Crystal, Symmetry, System, Method, Remark, Highest-frequency Γ mode without LO–TO splitting [cm-1], lab value
O2 Sn1, "Pbca, orthorhombic", -, CAM-B3LYP, doubtful: this method may have relaxed the cell to another structure than the given one; without LO-TO splitting, 750, "O2 Sn1 (rutile, P42/mnm): highest zone-centre phonon = 777 cm⁻¹ (single crystal, B2g mode)"
Ni3 Pd1, "I4/mmm, tetragonal", on the lattice of Pt3Pd, DFT-HSE06, "doubtful: the run may have ended in a false, metastable or unconverged electronic or spin state; without LO-TO splitting", 220, -
chalcopyrite MgSiAs2, -, +5.4% shear strain between [001] and [100], DFT-PBEsol, without LO-TO splitting, 390, -
CsCl-type NiAl, -, +2% uniaxial strain along [110], optB88-vdW, without LO-TO splitting, 287, -
Na4 Zn1, "I4/mmm, tetragonal", -, AM05, without LO-TO splitting, 154, -
Lu1 Nb2 O8 Y1, "Cm, monoclinic", -, DFT-r2SCAN, without LO-TO splitting, 858, -
Ir1 Pt1 W2, "P4/mmm, tetragonal", -, SOGGA, without LO-TO splitting, 189, -
Al3 As2 Sb1, "P3m1, trigonal", -, DFT-r2SCAN, without LO-TO splitting, 376, -
Mg1 S1 Se1 Sn1, "P-4m2, tetragonal", -, DFT-r2SCAN, without LO-TO splitting, 319, -
NbRu2Al, Fm-3m, -, DFT (LDA), without LO-TO splitting, 309, -
GaAlP2, R3m, +0.75% biaxial strain in the (0001) plane, DFT-PBEsol, without LO-TO splitting, 433, -
Al1 Cu1 Mn1, "P4/nmm, tetragonal", -, DFT-r2SCAN, without LO-TO splitting, 359, -